| compound | space group | case | functional | E_sol(O_C) [eV] | E_sol(O_C) at the solubility limit [eV] | ΔV per O-for-C substitution [Å³] |
|---|---|---|---|---|---|---|
| ordered Hf0.5Zr1.5C | P-3m1, no. 164 | dilute O solute | r²SCAN | -5.87 | 0.21 | -4.0 |
| ordered Zr0.5Ti0.5C | R-3m, no. 166 | dilute O solute | r²SCAN | -5.73 | -0.31 | -0.7 |
| Hf5TaC4 | C2/m, no. 12 | dilute O solute | r²SCAN | -5.34 | 0.34 | -0.4 |